Computed values

compound; case; theory; remark; result
a free-standing (111) film of 6 cation layers cut from polar orthorhombic (Pca21) HfO2; polar axis c, with 1 × (OH⁻ added on the positive face and H⁺ added on the negative face), doped with 1 Ti for Hf per 45 Å² cell, dopants in the outermost cation layer at the polarization's positive face; one-shot HSE06 on r²SCAN+rVV10 orbitals and geometries; not checked against measurements; solution energy relative to rutile TiO2 and monoclinic HfO2 0.065 eV per Ti
a free-standing (101) film of 6 cation layers cut from tetragonal (P42/nmc) ZrO2; indexed on a 3.6 × 3.6 × 5.2 Å cell, with 2 H2O taken up on each face, doped with 1 Ti for Zr per 45 Å² cell, dopants in the second cation layer; one-shot HSE06 on r²SCAN+rVV10 orbitals and geometries; not checked against measurements; solution energy relative to rutile TiO2 and monoclinic ZrO2 0.178 eV per Ti
t-Hf0.5Zr0.5O2 (101) slab in vacuum (P42/nmc, 6 cation layers); indexed on a 3.6 × 3.6 × 5.2 Å cell, Hf and Zr in alternate planes, with 2 H2O taken up on each face, doped with 1 Ti for Hf per 45 Å² cell, dopants in the outermost cation layer at the face with the higher vacuum level before doping; PBEsol on r²SCAN+rVV10 geometries; not checked against measurements; solution energy relative to rutile TiO2 and monoclinic HfO2 -0.048 eV per Ti